compound	space group	system	functional	remark	ionization potential [eV]	experiment
EuOBr	P4/nmm	(100) surface, 9.9 Å film	HSE06	-	6.17	-
NbRb2O3F	I4mm	(100) slab, film thickness 4.0 Å	LDA	-	4.50	-
potassium monophosphide (KP)	P212121	(100) slab, film thickness 6.0 Å	r2SCAN	-	2.67	-
Be2Zn3SSe4	Cm	(010) surface, 7.6 Å film	WC	-	5.88	-
SrCuBiS3	P21/m	(010) surface, 7.9 Å film	vdW-DF2	-	4.78	-
potassium aurate (KAuO2)	Cmcm	(100) slab, film thickness 8.7 Å	PBEsol	-	3.75	-
InGa2B2P5	R3m	(11-20) surface, 5.4 Å film	PBEsol	doubtful: the cells may differ in a second way, such as a distortion that only some of them made, so their differences needn't come from the stated change	4.58	-
GeSeTe	P21/m	freestanding sheet, 1-layer	optPBE-vdW	-	4.73	-
brookite (titania)	-	(010) slab, film thickness 4.6 Å	SCAN	-	8.47	TiO2 (phase not stated): ionisation energy = 7.3 eV
imiterite (HgAg2S2)	-	(010) slab, film thickness 11.8 Å	PBEsol	-	5.31	-
RbH2OF	Pnma	(010) surface, 8.3 Å film	BLYP	-	6.29	-
HfZnN2	P3m1	(11-20) slab, film thickness 9.7 Å	vdW-DF2	-	4.44	-